First-principles data

Compound; Space group; Case; Method; Remark; Result
Ti₃N₂; R3̄c; (011̄2) face; r2SCAN meta-GGA; -; work function φ 3.11 eV
P3₁21 Te (101̄0) grown on I222 Ag₂BaSnSe₄ (001); -; -; r²SCAN+rVV10; -; "separation work 0.248 J/m2; shortest distance across the interface 3.10 angstrom; interfacial dipole energy -0.0930 eV"
P-6m2 WN(10-12) on Pnma CaZrO3(010); -; -; r²SCAN+rVV10 with HSE06 band edges; this method failed a lab check: a barrier's change between two metals on one substrate; "electron Schottky barrier 1.67 eV; hole Schottky barrier 3.97 eV"
Rh2Ge on BAs(001); -; -; r²SCAN with HSE06 band edges; "this method failed a lab check: a barrier's change between two contacts on one III–V crystal; this method failed a lab check: a barrier's change between two nitrides or other such compounds on Si or Ge"; "electron Schottky barrier 1.53 eV; hole Schottky barrier 0.233 eV"
Pm3̄m SmRh (110) on an I4̄2m Cu₂CdGeTe₄ (110) substrate; -; -; r²SCAN+rVV10 with HSE06 band edges; "this method failed a lab check: a barrier's change between two metals on one substrate; 4f levels left out"; "electron Schottky barrier 0.133 eV; hole Schottky barrier 0.392 eV"
P6/mmm NdGa₂ (101̄1) grown on Pbca PdS₂ (001); -; -; r²SCAN+rVV10; this method failed a lab check: work of separation; separation work 1.16 J/m2
InGaP₂ (001) contacted by Gd; -; -; r2SCAN meta-GGA; -; specific interface energy γ_i -3.91 J/m2
YAs on Ga2AsSb(001); -; -; r2SCAN meta-GGA; -; specific interface energy γ_i 0.798 J/m2